At the r²SCAN level, an O atom (bonded to 1 In and 3 Zn; 2.62 Å from the defect) at an O vacancy holding two H (charge +2; as one H on metal and a hydroxyl; the missing O was bonded to 3 In and 1 Zn; nearest metals Zn at 1.9 Å, In at 2.2 Å, In at 2.2 Å, In at 2.7 Å and Zn at 3.3 Å) in amorphous In-Zn oxide (In:Zn = 1:1) (remark: not checked against measurements; a learned potential made the glass; the structure isn't a minimum in HSE06; without the cell's charged background, about 0.2 eV higher per unit of positive charge; with the core hole its sign may differ) shows an initial-state O 1s binding-energy shift (relative to its element's mean in the defect-free film) of 0.15 eV and an initial-state O 1s binding-energy shift (relative to the same atom without the defect) of 0.22 eV. At the r2SCAN+rVV10 level, diethylzinc adsorbed on a-Al2O3 with a surface OH coverage of 7.2 per nm² (slab cell with a surface area of 1.11 nm²) (remark: one patch of a glass that a learned potential made; the slab has a lower form) shows a change in the cell's dipole moment on adsorption (positive if its positive end points outward) of -0.11 e Å, a zero-point correction to the adsorption energy of 0.02 eV and a harmonic entropy of adsorption (250 °C, 1 bar) of -176 J/(mol K).